Within HSEsol, the (100) surface plane of Sn4GeTe5 (#79) (14.7 Å film) (remark: doubtful: the k-mesh, or the interpolation on it, may be too coarse) is found to have an electron affinity of 3.68 eV.

Within PET-OMAD-S+D3(BJ) (machine-learned potential), GaAl2S3 (#12) is found to have a shear modulus (Hill average) of 18.14 GPa, a Young's modulus (Hill average) of 46.27 GPa, a highest zone-centre vibration of the computed cell of 471.4 cm⁻¹, an energy of mixing from GaS and AlS in the C2/m structure of -3.289 meV/atom and a Poisson's ratio (Hill average) of 0.276.

Cu7Au3 (#12) was studied in r2SCAN, where its volume equals 13.4 Å³/atom.

Cu4CaSi3 (#123) was studied in r2SCAN+SOC, where its density of states within about 0.4 eV of the Fermi level equals 0.350 states/eV per atom.